Formula & Case & Theory & Remark & Result \\
\hline
Zn2SnO4 (P4122) with Mo replacing 6.25% of the Zn atoms, i.e. 1.5×10²¹ Mo atoms per cm³ & ordered array of neutral impurities, 6 nearest-neighbor O, pure host's r2SCAN lattice, spin-orbit coupling neglected & LAK on r2SCAN geometries & not checked against measurements & shift on doping of the lowest level into which the valence band edge splits (majority spin) -0.444 eV; spectral weight of the lowest level into which the valence band edge splits (majority spin) 11 %; shift on doping of the second-lowest level into which the valence band edge splits (majority spin) -0.090 eV; spectral weight of the second-lowest level into which the valence band edge splits (majority spin) 42 %; shift on doping of the third-lowest level into which the valence band edge splits (majority spin) 0.013 eV; spectral weight of the third-lowest level into which the valence band edge splits (majority spin) 29 % \\
wurtzite CdSe (P63mc) with Cl on 1.39% of the Se sites (2.4×10²⁰ cm⁻³) & periodic array of neutral dopants, at the undoped r2SCAN+rVV10 lattice, no spin-orbit coupling & TASK on r2SCAN geometries & not checked against measurements & shift on doping of the lowest level into which the valence band edge splits -0.264 eV; spectral weight of the lowest level into which the valence band edge splits 8 %; shift on doping of the second-lowest level into which the valence band edge splits -0.002 eV; spectral weight of the second-lowest level into which the valence band edge splits 90 % \\